1. K₂NaLiCu₄Se₄ (C2/m, No. 12): HISS (remark: doubtful: the cell and its end members may not have kept one structure) formation energy referenced to the P3̄m1 phases of KNaCu₂Se₂ and KLiCu₂Se₂ 11.20 meV atom⁻¹